First-principles data

strained cells' stresses (r2SCAN+rVV10) gives Ge₂SSe [Pmc2₁, no. 26] (temperature: 600, carriers: holes, doping: 19) a longitudinal elastic modulus (AMSET input) of 59 GPa.

strained cells' stresses (r2SCAN) predicts that Mo₂NaO₄ [P1̄, no. 2] (temperature: 900, bands: hse06, carriers: electrons, doping: 19) has a longitudinal elastic modulus (AMSET input) of 182 GPa.

strained cells' stresses (r2SCAN+rVV10) gives BiRhSe [P2₁3, no. 198] (temperature: 600, bands: hse06, carriers: electrons, doping: 19) a longitudinal elastic modulus (AMSET input) of 203 GPa.

strained cells' stresses (r2SCAN) gives Y2Sc2Te3Se2S2 [P-1] (temperature: 600, bands: hse06, carriers: holes, doping: 19) a longitudinal elastic modulus (AMSET input) of 84 GPa.

strained cells' stresses (r2SCAN) gives Ag2Ga2TeS3 [C2] a longitudinal elastic modulus (AMSET input) of 84 GPa.

strained cells' stresses (r2SCAN+rVV10) predicts that Ga₂KNaSb₈ [Pmn2₁, no. 31] (temperature: 600, bands: hse06, carriers: electrons, doping: 19) has a longitudinal elastic modulus (AMSET input) of 50 GPa.

strained cells' stresses (r2SCAN) gives Cu₂GeMgTe₄ [I4̄2m, no. 121] (temperature: 900, bands: hse06, carriers: holes, doping: 19) a longitudinal elastic modulus (AMSET input) of 79 GPa.

strained cells' stresses (r2SCAN) gives Cu₂Te₄TiZn [P4̄2m, no. 111] (temperature: 900, bands: hse06, carriers: holes, doping: 19) a longitudinal elastic modulus (AMSET input) of 58 GPa.

strained cells' stresses (r2SCAN+rVV10) gives As₄Cd [P4₁2₁2, no. 92] (temperature: 300, bands: hse06, carriers: holes, doping: 19) a longitudinal elastic modulus (AMSET input) of 85 GPa.

strained cells' stresses (r2SCAN) predicts that AuCuSiTe₃ [Cc, no. 9] (temperature: 600, bands: hse06, carriers: electrons, doping: 19) has a longitudinal elastic modulus (AMSET input) of 89 GPa.

strained cells' stresses (r2SCAN+rVV10) predicts that AsPdSe [Pbcn, no. 60] (temperature: 600, bands: hse06, carriers: electrons, doping: 19) has a longitudinal elastic modulus (AMSET input) of 96 GPa.

strained cells' stresses (r2SCAN) predicts that Co₂Cu₂Hf₃Sb₄ [P4̄m2, no. 115] (temperature: 300, bands: hse06, carriers: electrons, doping: 19) has a longitudinal elastic modulus (AMSET input) of 207 GPa.

strained cells' stresses (r2SCAN) gives AgCu₅O₃ [P3̄m1, no. 164] (temperature: 600, bands: hse06, carriers: holes, doping: 19) a longitudinal elastic modulus (AMSET input) of 110 GPa.

strained cells' stresses (r2SCAN+rVV10) predicts that Y3InSe6 [Cmc21] has a longitudinal elastic modulus (AMSET input) of 95 GPa.

strained cells' stresses (r2SCAN+rVV10) gives CaPb₃Te₄ [Pm3̄m, no. 221] (temperature: 600, bands: hse06, carriers: holes, doping: 19) a longitudinal elastic modulus (AMSET input) of 78 GPa.

strained cells' stresses (r2SCAN) predicts that stannite CdCu₂SiTe₄ [I4̄2m, no. 121] (temperature: 300, bands: hse06, carriers: holes, doping: 19) has a longitudinal elastic modulus (AMSET input) of 85 GPa.

strained cells' stresses (r2SCAN+rVV10) gives Tl2InGaTe4 [P4/nbm] (temperature: 600, bands: hse06, carriers: electrons, doping: 19) a longitudinal elastic modulus (AMSET input) of 49 GPa.

strained cells' stresses (r2SCAN+rVV10) predicts that MgTe [Fm-3m] (temperature: 900, bands: hse06, carriers: electrons, doping: 19) has a longitudinal elastic modulus (AMSET input) of 99 GPa.

strained cells' stresses (r2SCAN+rVV10) gives Tl4CaTe3 [I4/mcm] (temperature: 300, bands: hse06, carriers: holes, doping: 19) a longitudinal elastic modulus (AMSET input) of 55 GPa.

strained cells' stresses (r2SCAN+U) predicts that TlCuO [I-4m2] (temperature: 600, bands: hse06, carriers: holes, doping: 19) has a longitudinal elastic modulus (AMSET input) of 44 GPa.

strained cells' stresses (r2SCAN+rVV10) predicts that HgS [Pnma] (temperature: 900, bands: hse06, carriers: electrons, doping: 19) has a longitudinal elastic modulus (AMSET input) of 43 GPa.

strained cells' stresses (r2SCAN+U) predicts that InNi₄O₁₄Tl₃ [R3̄m, no. 166] (temperature: 900, bands: hse06, carriers: electrons, doping: 19) has a longitudinal elastic modulus (AMSET input) of 350 GPa.

strained cells' stresses (r2SCAN+rVV10) gives BiGeTe₃ [R3̄, no. 148] (temperature: 900, bands: hse06, carriers: holes, doping: 19) a longitudinal elastic modulus (AMSET input) of 43 GPa.

strained cells' stresses (r2SCAN) gives red copper oxide [Pn3̄m, no. 224] (temperature: 600, bands: hse06, carriers: holes, doping: 21) a longitudinal elastic modulus (AMSET input) of 137 GPa.